When Ba2CuAu3Sb4 [P-4m2] is calculated with r2SCAN+rVV10, the colour CIELAB (L*) is 74, the colour CIELAB (a*) is -2, the colour CIELAB (b*) is -2 and the colour CIELAB (C*) is 3. When Sr2RuGa6 [P-3m1] is calculated with DFT-r2SCAN, the colour CIELAB (L*) is 83, the colour CIELAB (a*) is 2, the colour CIELAB (b*) is 4 and the colour CIELAB (C*) is 4. When Ba2Zn2SnAs4 [C2/m] is calculated with r2SCAN+rVV10, the colour CIELAB (L*) is 70, the colour CIELAB (a*) is 3, the colour CIELAB (b*) is -4 and the colour CIELAB (C*) is 5. We ran DFT-r2SCAN on Zr12AlSn3 [P4/mmm] and found that its colour CIELAB (L*) is 77, its colour CIELAB (a*) is 0.00, its colour CIELAB (b*) is -2 and its colour CIELAB (C*) is 2.